Calculated properties

formula & space group & case & theory & remark & result \\
\hline
Ti3InN & Pm-3m & -2% biaxial strain in the (001) plane & r2SCAN meta-GGA & without LO-TO splitting & ω$_{max}$(Γ) 622 cm^-1 \\
Y2RhSi2 & P4/mbm & - & DFT (PBEsol) & - & E$_{f}$ -0.99 eV atom⁻¹ \\
Cd$_{2}$Sn$_{2}$AsSb$_{3}$ & C2, #5 & -1.5% strain applied along the [100] axis & r2SCAN meta-GGA & - & a 14.00 angstrom; unit cell dimension b 6.527 angstrom; c 6.458 angstrom; mass density 5.668 g/cm³; avg. NN distance r$_{NN}$ 2.716 angstrom; d$_{min}$(Sn–first shell) 2.646 angstrom \\
ZnMg$_{3}$S$_{3}$Se & R3m, #160 & - & HSE06 hybrid DFT & - & calculated band gap 3.33 eV \\
B2 PdCu & - & - & DFT (PBEsol) & - & bulk elastic modulus 185 GPa \\
Pd$_{3}$Pt$_{5}$Ag & Imm2, #44 & - & DFT (PBEsol) & - & volume 15.0 Å³ per atom \\
Hf2NbAg & P4/mmm & - & HSE06 hybrid DFT & - & E$_{f}$ 0.03 eV atom⁻¹ \\
ZnSiN$_{2}$ (zinc silicon nitride) & R$\bar{3}$m, #166 & +0.5% strain applied along the [11$\bar{2}$0] axis & PET-OMat-S+D3(BJ) (machine-learned potential) & - & volume 8.6 Å³ per atom \\
Ba$_{2}$AgSb & Fm$\bar{3}$m, #225 & - & r2SCAN meta-GGA & without LO-TO splitting & ω$_{max}$(Γ) 92 cm^-1 \\
SnSi$_{2}$Ge$_{3}$ & Imm2, #44 & - & PET-OMAD-S (machine-learned potential) & - & Debye temperature from elastic constants 314.2 K \\
Rh2CuGe & P4/mmm & - & DFT (PBEsol) & - & elastic stiffness constant C$_{13}$ 192.5 GPa; elastic stiffness constant C$_{33}$ 294.3 GPa; elastic stiffness constant C$_{44}$ 104.6 GPa; ν (Hill average) 0.357; longitudinal sound speed in the polycrystalline material 5.424 km s⁻¹; transverse acoustic velocity v$_{T}$ in polycrystalline form 2.556 km s⁻¹ \\
Pb$_{2}$ZrNbO$_{6}$ & R3m, #160 & - & SevenNet-l3i5 (machine-learned potential) & - & bulk elastic modulus 123 GPa \\
NaGaO$_{2}$ (sodium gallate) & R$\bar{3}$m, #166 & +1% equibiaxial strain in (0001) & DFT-LDA & - & strain energy per atom 2.302 meV/atom; mean in-plane normal stress in the tension-positive convention 3.656 GPa \\
RhCu & P4/mmm, #123 & - & DFT (PBEsol) & - & volume 12.6 Å³ per atom \\
YFBr$_{2}$ & P6$_{3}$/mmc, #194 & - & rVV10 & - & lowest ω$_{opt}$(Γ) (< 0 if imaginary) 20.95 cm^-1 \\
ordered Zr$_{0.5}$Ti$_{0.5}$Te$_{2}$ & P2/m, #10 & applied [010]–[100] shear of +3.6% & rVV10 & - & strain energy per atom 1.905 meV/atom; shear component of the stress tensor 0.567 GPa \\